Q: What does HSE06 give for V_O defect in the interface region of a-Al2O3 on a-SiO2 (z = 1.7 Å into amorphous SiO2, with z = 0 at interface 1) (remark: one site in one model; a metastable level; this method missed its lab check)?
A: The transition level above valence band of amorphous Al2O3 (+2/+1) is 3.09 eV and the transition level above valence band of amorphous Al2O3 (+1/0) is 2.33 eV.